Simulation summary

compound	symmetry	case	theory	remark	overall reaction energy per atom removed [eV]
(11-20) surface of α-AlF3	-	reaction Al* + 3 F* + 3 SiBr4(g) → Al vacancy + AlBr3(g) + 3 SiFBr3(g) at a top Al atom (originally bonded to 5 F), surface unit cell of 1.39 nm²	RPBE//r2SCAN+rVV10	r2SCAN+rVV10 missed its lab check on which materials etch	1.46
sixfold-coordinated site on GaF3(01-12)	-	reaction Ga* + 3 F* + 2 H(Me2amd)(g) → Ga vacancy + GaF(Me2amd)2(g) + 2 HF(g) (Me2amd = N,N'-dimethylacetamidinate) at a top Ga atom (originally bonded to 6 F), surface unit cell of 2.01 nm²	rev-vdW-DF2//r2SCAN+rVV10	r2SCAN+rVV10 missed its lab check on which materials etch	3.22
ScF3(100) at its fivefold site	-	reaction Sc* + 3 F* + CF3COOH(g) → Sc vacancy + ScF2(CF3COO)(g) + HF(g) at a top Sc atom (originally bonded to 5 F), surface unit cell of 1.62 nm²	HSE06-D3(BJ)//r2SCAN+rVV10	r2SCAN+rVV10 missed its lab check on which materials etch; includes a rearrangement of the surface; the vacancy's form may be peculiar to r2SCAN+rVV10	5.48
β-ZrF4(100) with one added ZrF4 unit	-	reaction Zr* + 4 F* + Htfac(g) → ZrF3(tfac)(g) + HF(g) (tfac = trifluoroacetylacetonate) at the added Zr atom (originally bonded to 6 F), 1.54 nm² cell	r2SCAN+rVV10	this method missed its lab check on which materials etch	1.91
bulk ZnF2	P42/mnm	etch reaction ZnF2(s) + 2 CH3CN(g) → ZnF2(CH3CN)2(g)	RPBE//r2SCAN+rVV10	only r2SCAN+rVV10 has a lab check's verdict	0.78
InF3 surface with (01-12) orientation	-	reaction In* + 3 F* + 2 H2O(g) → In vacancy + InF(OH)2(g) + 2 HF(g) at a top In atom (originally bonded to 6 F), surface unit cell of 1.17 nm²	rev-vdW-DF2//r2SCAN+rVV10	r2SCAN+rVV10 missed its lab check on which materials etch	4.73
fluorinated α-Al2O3(0001) with 10.2 F/nm²	-	reaction Al* + 3 F* + THF(g) → Al vacancy + AlF3(THF)(g) at a top Al atom (originally bonded to 3 F and 3 O), surface: rebuilt, cell area: 1.37 nm²	r2SCAN+rVV10	not checked against measurements; the surface has many rebuilt forms, and lower ones may exist	2.99
LaCl3 surface with (10-10) orientation	-	reaction La* + 3 Cl* + 3 H(Me2amd)(g) → La vacancy + La(Me2amd)3(g) + 3 HCl(g) (Me2amd = N,N'-dimethylacetamidinate) at a top La atom (originally bonded to 8 Cl), surface unit cell of 1.96 nm²	RPBE//r2SCAN+rVV10	r2SCAN+rVV10 missed its lab check on which materials etch	4.23
periodic bulk crystal of Fe2O3	R-3c	etch reaction 1/2 Fe2O3(s) + 3 HCOOH(g) → Fe(HCOO)3(g) + 1.5 H2O(g)	ωB97M-V//r2SCAN+rVV10	only r2SCAN+rVV10 has a lab check's verdict; the last uptake includes an O atom's return to its site	0.87
unpassivated Cu2O(111) surface	-	reaction Cu* + HCl(g) + PMe3(g) → Cu vacancy holding 1 H + CuCl(PMe3)(g) at a top Cu atom (originally bonded to 1 O), surface unit cell of 1.24 nm²	r2SCAN+rVV10	not checked against measurements; its electronic state is in doubt	-1.01
β-ZrF4(100) with one ZrF4 adunit	-	reaction Zr* + 4 F* + 3 Ga(NMe2)3(g) → ZrF(NMe2)3(g) + 3 GaF(NMe2)2(g) at the added Zr atom (originally bonded to 6 F), surface unit cell of 1.54 nm²	RPBE//r2SCAN+rVV10	r2SCAN+rVV10 missed its lab check on which materials etch	0.90
F-covered monoclinic ZrO2(-111), 18.0 F atoms/nm²	-	reaction Zr* + 4 F* + 2 HBr(g) → Zr vacancy + ZrF2Br2(g) + 2 HF(g) at a top Zr atom (originally bonded to 6 F; already out on the surface, 6.4 Å from its lattice site), surface: rebuilt, cell area: 1.33 nm²	r2SCAN+rVV10	this method missed its lab check on which materials etch; the surface has many rebuilt forms, and lower ones may exist; the surface is metastable, as it has a lower form	2.89